First-principles data

According to SG4, ordered Ga₀.₅Al₁.₅PBi (space group R3m, no. 160) (+0.75% isotropic strain within the (0001) plane) has a calculated band gap of 0.00 eV.

According to optB88-vdW, ordered Ba₀.₅Sr₀.₅I₀.₅Cl₁.₅ (space group R3m, no. 160) has an energy of formation of -2.63 eV/atom.

At the HISS+SOC level, Y₂SeO₅ (space group Aem2, no. 39) shows a calculated band gap of 5.10 eV.

At the r2SCAN meta-GGA level, CuVO3 (space group Cmcm) shows a lowest optical phonon at the zone centre (negative if imaginary) of -101.2 cm⁻¹.

According to HSE06 hybrid DFT, Hg2ZnSeTe2 (space group Imm2) (at 1.5 GPa) has a calculated smallest direct gap of 0.441 eV.

At the optB86b-vdW level, WReSe₃Te (space group P3m1, no. 156) shows a volume of 21.4 Å³/atom.

At the DFT (PBEsol) level, CaGeF₆ (space group Fm-3m, no. 225) (under an applied pressure of 4 GPa) shows a volume of 15.7 Å³/atom.

At the r2SCAN meta-GGA level, Ni₂PdS₄ (space group Cmmm, no. 65) shows a density of 5.348 g/cm³, a mean distance to the nearest neighbour of 2.369 Å, a lattice constant a of 6.678 Å, a lattice constant b of 9.558 Å, a lattice constant c of 3.425 Å and a mean distance from the S site to its first shell of neighbours of 2.382 Å.

According to PET-OMAD-S (machine-learned potential), LiCdP (space group P6₃mc, no. 186) has an elastic constant C44 of 25.50 GPa, a Poisson's ratio (Hill average) of 0.277, a longitudinal speed of sound in a polycrystal of 4.595 km/s, a transverse speed of sound in a polycrystal of 2.553 km/s and an elastic Debye temperature of 321.3 K.

According to r2SCAN meta-GGA, ordered Ge₀.₂Si₀.₈C (space group I-4, no. 82) has an energy of formation of -0.22 eV/atom.

At the DFT (PBEsol) level, delafossite PdCoO2 (space group R-3m) (+1.5% uniaxial strain along [0001], other dimensions held) shows an energy relative to the unstrained cell of 3.870 meV/atom and a uniaxial stress, positive in tension of 8.117 GPa.

At the SevenNet-0 (machine-learned potential) level, PdNiGe2Si2 (space group R-3m) (remark: doubtful: it relaxed to a cell whose proportions differ from the given one's by over 8%) shows a shear modulus (Hill average) of 11.35 GPa, a Young's modulus (Hill average) of 33.00 GPa, an elastic constant C11 of 119.6 GPa, an elastic constant C12 of 108.9 GPa, an elastic constant C13 of 117.8 GPa and an elastic constant C33 of 198.2 GPa.

According to DFT (PBEsol), VFeCoGe (space group F-43m) has an energy of formation of -0.31 eV/atom.

According to r2SCAN meta-GGA, tetracobalt nitride (space group Pm-3m, no. 221) (-3% isotropic strain within the (111) plane) (remark: without LO-TO splitting) has a top optical phonon of 721 cm-1.

According to r2SCAN+rVV10, PbZn₂SeTe₂ (space group P3m1, no. 156) has a volume of 24.8 Å³/atom.

At the DFT (PBEsol) level, InBN₂ (space group I-42d, no. 122) shows an elastic constant C33 of 249.7 GPa, an elastic constant C44 of 173.6 GPa, a Poisson's ratio (Hill average) of 0.270, a longitudinal speed of sound in a polycrystal of 7.676 km/s, a transverse speed of sound in a polycrystal of 4.308 km/s and an elastic Debye temperature of 673.3 K.

At the DFT-LDA level, potassium acid fluoride (space group R-3m, no. 166) shows a mean electronic relative permittivity of 1.726, a long-wavelength refractive index (mean over directions) of 1.314 and a birefringence (extraordinary less ordinary index) of 0.042. Experiment gives KHF2 (I4/mcm) a refractive index of 1.327 (at 589 nm, least principal value).

At the r2SCAN meta-GGA level, Ga₄AlBN₆ (space group R3, no. 146) (uniaxial strain ε = +2% along [0001]) shows a lowest optical phonon at the zone centre (negative if imaginary) of 164.0 cm⁻¹, a mean electronic relative permittivity of 5.224, a long-wavelength refractive index (mean over directions) of 2.286 and a birefringence (extraordinary less ordinary index) of 0.093.

According to HSE06 hybrid DFT, RaBi₂O₆ (space group P-31m, no. 162) has a calculated band gap of 2.65 eV.

According to r2SCAN+rVV10, SnSi₂P₃ (space group P1, no. 1) has a mean distance from Si to its 3 nearest neighbours of 2.264 Å.

At the HISS level, hcp titanium (uniaxial strain ε = +1% along [0001]) shows a density of states within about 0.2 eV of the Fermi level of 0.519 states/eV per atom and a mean Fermi velocity of 4.495 10⁵ m/s.

At the DFT (PBEsol) level, In3AlAs2Sb2 (space group P3m1) (remark: without LO-TO splitting) shows a top optical phonon of 329 cm-1.

According to r2SCAN meta-GGA, rock-salt MgS (space group Fm-3m) has a transverse speed of sound in a polycrystal of 4.663 km/s and an elastic Debye temperature of 590.7 K.

At the r2SCAN meta-GGA level, Ag₅Sn (space group C2, no. 5) (-3% isotropic strain within the (100) plane) shows a volume of 17.9 Å³/atom.

At the Stillinger-Weber (force field) level, Zn4SSe2Te (space group I-42m) shows a shear modulus (Hill average) of 33.50 GPa, a Young's modulus (Hill average) of 87.63 GPa, an elastic constant C11 of 109.3 GPa, an elastic constant C12 of 55.90 GPa, an elastic constant C13 of 60.22 GPa and an elastic constant C33 of 113.5 GPa.

At the DFT (PBEsol) level, W₂RhCuAl₈ (space group P312, no. 149) shows a phonon-limited resistivity at 300 K of 93.4 μΩ cm.

According to HSE06 hybrid DFT, cubic magnesium metasilicate perovskite has a calculated band gap of 4.37 eV. Measurements on MgSiO3 (enstatite, Pbca) find a band gap of 8.8 eV (300 K, normal-incidence specular reflectance).

According to HSE03, In₂Ga₄P₃As₃ (space group P3m1, no. 156) has a calculated band gap of 0.79 eV.

According to DFT-LDA, MgTiN₂ (space group Pmmn, no. 59) has a hole mass (harmonic mean over directions) of 0.442 m_e.

At the DFT (PBEsol) level, LiYLuF₇ (space group Amm2, no. 38) shows a lowest optical phonon at the zone centre (negative if imaginary) of -256.2 cm⁻¹, a mean electronic relative permittivity of 2.096 and a long-wavelength refractive index (mean over directions) of 1.448.

According to r2SCAN meta-GGA, FeAu₃ (space group Pmmn, no. 59) has a longitudinal speed of sound in a polycrystal of 3.444 km/s, a transverse speed of sound in a polycrystal of 1.374 km/s and an elastic Debye temperature of 182.2 K.

At the HSE06 hybrid DFT level, ordered CdSiP₁.₅Sb₀.₅ (space group C2, no. 5) shows a volume of 23.2 Å³/atom.